## monoclinic P21/c Hf$_{0.25}$Zr$_{0.75}$O$_2$ doped with 3.12% Ti on the cation sites, stress-free, one quasi-random Zr24Hf7TiO64 cell
r2SCAN+rVV10 results
mean Born charge of titanium: 5.16 e
mean Born charge of zirconium: 5.29 e
mean Born charge of hafnium: 5.22 e
mean Born charge of oxygen: -2.64 e